DFT results

1. Ta4Pd (space group I4/m): PBEsol (remark: without LO-TO splitting) ω_max(Γ) 184 cm^-1
2. ScCuAlSn (space group Pmmm): HSE12s DOS within ~0.2 eV of E_F 0.251 states/eV per atom, average band velocity magnitude at E_F 9.068 10⁵ m/s, Hill shear modulus 56.29 GPa, Hill Young's modulus E_H 138.6 GPa, Hill-averaged Poisson ratio 0.231, longitudinal wave velocity of the polycrystalline aggregate 5.255 km/s
3. TiMnIrGe (space group F-43m): MACE-MPA-0+D3(BJ) (machine-learned potential) formation energy from the elements -0.5 eV per atom
4. Ru4FeAl3 (space group P4/mmm), -2.25% uniaxial strain along [001], other dimensions held: PET-OMat-S (machine-learned potential) strain energy 6.850 meV per atom, σ (uniaxial, tension positive) -7.547 GPa